{"compound": "BH/Ru(10-15)", "system": "1.35 nm² of surface per periodic cell", "method": "rev-vdW-DF2", "remark": "the surface itself rearranges", "work function at a coverage of 20.7 per nm² [eV]": 5.04, "mean net charge per adsorbate from Bader analysis, coverage 20.7 per nm² [e]": 0.01, "work function at a coverage of 21.4 per nm² [eV]": 4.83, "mean net charge per adsorbate from Bader analysis, coverage 21.4 per nm² [e]": 0.01, "work function at a coverage of 23.6 per nm² [eV]": 4.87, "mean net charge per adsorbate from Bader analysis, coverage 23.6 per nm² [e]": 0.00}
{"compound": "Al", "space_group": "#225", "system": "freestanding 0.69 nm (111) film, 3-atomic-layer slab, ordered O adsorption on the top side at a coverage of 7.3 × 10¹⁴ atoms/cm²", "method": "PBEsol on rescaled r2SCAN geometries", "remark": "this method missed its lab check on elements' work functions", "(Φ_top + Φ_bottom)/2 [eV]": 4.13}
{"compound": "CH3COCHCOCH3 adsorbate layer on the molybdenum (110) surface", "system": "1.75 nm² cell, acac: acetylacetonate", "method": "rev-vdW-DF2", "work function at a coverage of 0.6 per nm² [eV]": 4.44, "mean net charge per adsorbate from Bader analysis, coverage 0.6 per nm² [e]": -1.59, "work function at a coverage of 1.1 per nm² [eV]": 4.14, "mean net charge per adsorbate from Bader analysis, coverage 1.1 per nm² [e]": -1.62, "work function at a coverage of 1.7 per nm² [eV]": 3.88, "mean net charge per adsorbate from Bader analysis, coverage 1.7 per nm² [e]": -1.64}
{"compound": "bare TiN(111), ending in Ti", "system": "simulation cell with a 0.93 nm² cross-section parallel to the surface", "method": "r2SCAN+rVV10", "surface work function [eV]": 4.57}
{"compound": "O adsorbed on clean Cu(110), coverage 11.2 nm⁻²", "system": "simulation cell with a 0.72 nm² cross-section parallel to the surface", "method": "r2SCAN+rVV10", "remark": "a rebuilt layer, which a real surface needn't reach; r2SCAN+rVV10's magnetism here may be an artefact; this method missed its lab check on level shifts", "surface work function [eV]": 4.78, "change in surface work function compared with the surface before modification [eV]": 0.24}
{"compound": "pseudomorphic Pt on bare c-TaN(100)", "system": "1 atomic layer", "method": "r2SCAN+rVV10", "remark": "depends on the slab's thickness, as the crystal is unstable; includes a change of the substrate itself; a soft, vacancy-free slab, unlike the real crystal; the slab's layers can slide, which moves energies by 0.2 eV", "surface work function [eV]": 4.16, "d_min(first layer–Ta_sub) [Å]": 2.54, "Bader charge q per atom, first atomic layer [e]": -0.60, "absolute Hirshfeld spin moment per atom of the top layer [μ_B]": 0.00, "top-layer d-band centroid relative to the Fermi energy [eV]": -2.73}
{"compound": "PtSi", "space_group": "#62", "system": "free-standing [010] NW (diameter 0.86 nm), modeled as a periodic Pt7Si7 cell of 14 atoms", "method": "PBEsol on rescaled r2SCAN geometries", "remark": "this method missed its lab check on elements' work functions; partly reconstructed from the ideal cut", "Φ [eV]": 4.79}
{"compound": "initially bare TaN(100) in its cubic phase, after Cl-for-N substitution of 2.6 N per nm² at 3 Cl per N", "system": "simulation cell with a 0.77 nm² cross-section parallel to the surface", "method": "rev-vdW-DF2//r2SCAN+rVV10", "remark": "r2SCAN+rVV10's magnetism here may be an artefact; the starting surface has a lower form", "surface work function [eV]": 5.67, "change in surface work function compared with the surface before modification [eV]": 2.15}
{"compound": "RuAl", "space_group": "#221", "system": "freestanding 0.21 nm (110) film, 1 monolayer", "method": "r2SCAN", "remark": "this method missed its lab check on elements' work functions; magnetic here, unlike the bulk, perhaps spuriously", "Φ [eV]": 4.72}
{"compound": "pseudomorphic Co on TiN(111), θ_O = 1 ML on the sites of the next N plane", "system": "2 monolayers", "method": "r2SCAN+rVV10", "remark": "an idealized termination", "surface work function [eV]": 3.86, "d_min(first layer–O_sub) [Å]": 1.97, "Bader charge q per atom, first atomic layer [e]": 0.26, "absolute Hirshfeld spin moment per atom of the top layer [μ_B]": 2.06, "top-layer d-band centroid relative to the Fermi energy [eV]": -1.99}
{"compound": "W", "space_group": "#229", "system": "freestanding 0.63 nm (100) film, 4-layer slab", "method": "RPBE on rescaled r2SCAN geometries", "remark": "this method missed its lab check on elements' work functions", "Φ [eV]": 3.94}
{"compound": "P overlayer of adatoms on Si-terminated CoSi2(111)", "system": "1.12 nm² of surface per periodic cell", "method": "rev-vdW-DF2", "work function at a coverage of 16.1 per nm² [eV]": 4.86, "mean net charge per adsorbate from Bader analysis, coverage 16.1 per nm² [e]": -0.17}
{"compound": "NH-covered Si-terminated Mo5Si3(110)", "system": "1.01 nm² of surface per periodic cell", "method": "rev-vdW-DF2", "work function at a coverage of 1.0 per nm² [eV]": 4.65, "mean net charge per adsorbate from Bader analysis, coverage 1.0 per nm² [e]": -1.18, "work function at a coverage of 4.0 per nm² [eV]": 3.70, "mean net charge per adsorbate from Bader analysis, coverage 4.0 per nm² [e]": -1.26, "work function at a coverage of 6.0 per nm² [eV]": 3.08, "mean net charge per adsorbate from Bader analysis, coverage 6.0 per nm² [e]": -1.35}
{"compound": "NO on NiSi(111) with mixed Ni/Si termination", "system": "1.16 nm² of surface per periodic cell", "method": "rev-vdW-DF2", "remark": "the surface itself rearranges; lies above a mixture of thinner and denser layers in rev-vdW-DF2", "work function at a coverage of 6.0 per nm² [eV]": 6.13, "mean net charge per adsorbate from Bader analysis, coverage 6.0 per nm² [e]": -1.96}
{"compound": "Ti grown pseudomorphically on Ag(111)", "system": "2 monolayers", "method": "r2SCAN+rVV10", "surface work function [eV]": 4.09, "d_min(first layer–Ag_sub) [Å]": 2.89, "absolute Hirshfeld spin moment per atom of the top layer [μ_B]": 1.43, "top-layer d-band centroid relative to the Fermi energy [eV]": 1.25}
{"compound": "Ni2Si", "space_group": "#62", "system": "freestanding 0.49 nm (100) film, atomic layers: 12, termination: Ni on both faces, as-cut spacing to next Ni layer: 0.63 Å", "method": "RPBE on rescaled r2SCAN geometries", "remark": "this method missed its lab check on elements' work functions", "Φ [eV]": 4.66}
{"compound": "MoSi2", "space_group": "#139", "system": "freestanding 0.59 nm (101) film, 6 atomic layers, Si termination top and bottom, bulk-truncated d12(Si–Mo) = 0.99 Å, ordered H adatoms (7.4 nm⁻²) on the top face only", "method": "PBEsol on rescaled r2SCAN geometries", "remark": "this method missed its lab check on elements' work functions", "(Φ_top + Φ_bottom)/2 [eV]": 4.72}
{"compound": "NiAl", "space_group": "#221", "system": "free-standing [110] NW (diameter 0.47 nm), modeled as a periodic Al3Ni3 cell of 6 atoms", "method": "RPBE on rescaled r2SCAN geometries", "remark": "this method missed its lab check on elements' work functions", "Φ [eV]": 3.99}
{"compound": "V grown pseudomorphically on Zn(0001)", "system": "1 atomic layer", "method": "r2SCAN+rVV10", "surface work function [eV]": 4.87, "d_min(first layer–Zn_sub) [Å]": 2.69, "Bader charge q per atom, first atomic layer [e]": 0.17, "absolute Hirshfeld spin moment per atom of the top layer [μ_B]": 1.17, "top-layer d-band centroid relative to the Fermi energy [eV]": 0.51}
{"compound": "N adsorbed on clean Ir(111), coverage 11.8 nm⁻²", "system": "simulation cell with a 0.76 nm² cross-section parallel to the surface", "method": "RPBE//r2SCAN+rVV10", "remark": "r2SCAN+rVV10 missed its lab check on level shifts", "surface work function [eV]": 6.38, "change in surface work function compared with the surface before modification [eV]": 1.02}
{"compound": "one Sc atom on free-standing pristine graphene", "system": "where it lands, in a periodic sheet of 72 atoms", "method": "r2SCAN+rVV10", "work function on the side with the atom [eV]": 3.25}
{"compound": "isolated Ir atom on suspended graphene with a 555-777 reconstructed double vacancy", "system": "relaxed adsorbed position, 70 atoms per periodic cell of the sheet", "method": "r2SCAN+rVV10", "work function on the side with the atom [eV]": 4.13}
{"compound": "Co", "space_group": "P63/mmc", "system": "free-standing 1.39 nm thick (0001) film, 7 atomic layers", "method": "r2SCAN on rescaled PBEsol geometries", "remark": "this method missed its lab check on elements' work functions", "Φ [eV]": 4.93}
{"compound": "Al3Sc", "space_group": "Pm-3m", "system": "free-standing 0.71 nm thick (111) film, 3 atomic layers, with 3.5 O atoms/nm² adsorbed in an ordered layer on the top face", "method": "r2SCAN", "remark": "this method missed its lab check on elements' work functions", "(Φ_top + Φ_bottom)/2 [eV]": 4.29}
{"compound": "Pt", "space_group": "#225", "system": "free-standing [111] NW (diameter 0.44 nm), 7 atoms in one repeat length", "method": "RPBE on rescaled PBEsol geometries", "remark": "this method missed its lab check on elements' work functions", "Φ [eV]": 4.97}
{"compound": "Ru2Si", "space_group": "#62", "system": "free-standing [100] NW (diameter 0.43 nm), modeled as a periodic Ru4Si2 cell of 6 atoms", "method": "r2SCAN", "remark": "this method missed its lab check on elements' work functions; magnetic here, unlike the bulk, perhaps spuriously", "Φ [eV]": 4.41}
{"compound": "adsorbed layer of I atoms on Si-terminated tetragonal WSi2(112)", "system": "1.24 nm² of surface per periodic cell", "method": "rev-vdW-DF2", "remark": "the surface itself rearranges", "work function at a coverage of 5.6 per nm² [eV]": 5.13, "mean net charge per adsorbate from Bader analysis, coverage 5.6 per nm² [e]": -0.40, "work function at a coverage of 6.4 per nm² [eV]": 5.05, "mean net charge per adsorbate from Bader analysis, coverage 6.4 per nm² [e]": -0.38, "work function at a coverage of 7.2 per nm² [eV]": 4.84, "mean net charge per adsorbate from Bader analysis, coverage 7.2 per nm² [e]": -0.37}
{"compound": "atomic Al adsorbed on Al/Co-terminated CoAl(110)", "system": "0.91 nm² of surface per periodic cell", "method": "rev-vdW-DF2", "work function at a coverage of 14.3 per nm² [eV]": 4.09, "mean net charge per adsorbate from Bader analysis, coverage 14.3 per nm² [e]": 0.36, "work function at a coverage of 15.4 per nm² [eV]": 3.82, "mean net charge per adsorbate from Bader analysis, coverage 15.4 per nm² [e]": 0.35}
{"compound": "NH2-covered Si-terminated NbSi2(10-12)", "system": "1.53 nm² of surface per periodic cell", "method": "rev-vdW-DF2", "remark": "the surface itself rearranges", "work function at a coverage of 13.7 per nm² [eV]": 2.19, "mean net charge per adsorbate from Bader analysis, coverage 13.7 per nm² [e]": -0.76}
{"compound": "TiSi2", "space_group": "#70", "system": "freestanding 1.49 nm (001) film, a < b < c, 7 atomic layers thick", "method": "PBEsol on rescaled r2SCAN geometries", "remark": "this method missed its lab check on elements' work functions", "Φ [eV]": 3.71}
{"compound": "MoP", "space_group": "P-6m2", "system": "free-standing 1.18 nm diameter [0001] nanowire, 24 atoms per repeat, as Mo12P12", "method": "RPBE on rescaled r2SCAN geometries", "remark": "this method missed its lab check on elements' work functions", "Φ [eV]": 4.50}
{"compound": "NiSi2", "space_group": "#225", "system": "freestanding 1.26 nm (100) film, 9 atomic planes thick, silicon outermost on each side", "method": "PBEsol on rescaled r2SCAN geometries", "remark": "this method missed its lab check on elements' work functions", "Φ [eV]": 4.76}